{"compound": "Li2MgIn (110)", "space_group": "Fm-3m, #225", "system": "11.7 Å slab", "method": "PET-OMAD-S (machine-learned potential)", "surface energy [J/m2]": 0.7}
{"compound": "In2SbTe (110)", "space_group": "P4/mmm, #123", "system": "9.1 Å slab", "method": "DFT (r2SCAN)", "surface energy [J/m2]": 0.3}
{"compound": "IrCu8", "space_group": "I4/mmm", "system": "(110) surface, 10.8 Å film", "method": "rMS-RPBEl", "remark": "doubtful: it includes the strain energy of another functional's geometry", "surface energy [J/m2]": 1.6}
{"compound": "V2IrC (11-20)", "space_group": "P6_3/mmc, #194", "system": "5.6 Å slab", "method": "vdW-DF-C09", "remark": "doubtful: it includes the strain energy of another functional's geometry", "surface energy [J/m2]": 3.9}